1. rhombohedral Sb in R-3m: r²SCAN+rVV10 formation energy 0.00 eV per atom; vs experimental value: Sb (amorphous, IV explosive): formation enthalpy 2.54 kcal/mol (298 K)
2. RbLuYSbO6 in C2: r²SCAN0 formation energy -2.79 eV per atom
3. CdPdO3 in R-3: r²SCAN+rVV10 formation energy -0.86 eV per atom
4. NaBi2TaO6 in Pa-3: r2SCAN formation energy -2.03 eV per atom
5. tetragonal La3RuN4F in I4/mcm: r²SCAN+rVV10 formation energy -1.58 eV per atom
6. tetragonal Fe3CoNi4 in I4/mmm: r2SCAN formation energy -0.11 eV per atom
7. monoclinic Li3ScTiV3Co5Ge5 in Cm: r²SCAN+rVV10 formation energy -0.43 eV per atom
8. orthorhombic cadmium diarsenide in Aea2: r²SCAN+rVV10 formation energy -0.11 eV per atom; vs experimental value: CdAs2 (tetragonal, I4122): formation enthalpy -17.5 kJ/mol (298 K)
9. orthorhombic Rb2Te2 in Pbam: r²SCAN+rVV10 formation energy -1.01 eV per atom
10. orthorhombic SrMg5Pd in Cmcm: r2SCAN formation energy -0.24 eV per atom
11. cubic Sc2Zn2O in Fd-3m: r²SCAN+rVV10 formation energy -1.25 eV per atom
12. Hg(NH2)Br in Pmma: rev-vdW-DF2 formation energy -0.27 eV per atom